Computed values

formula, system, theory, remark, E_HOMO of the slab's top half (vs. vacuum level) [eV], LUMO energy of the top half of the slab with respect to the vacuum level [eV]
siloxane-bridged α-quartz SiO2(0001) with 7.0 HF/nm² adsorbed on the bare surface, surface unit cell of 1.44 nm², HSE06//r2SCAN+rVV10, "a rebuilt layer, which a real surface needn't reach", -9.29, -1.28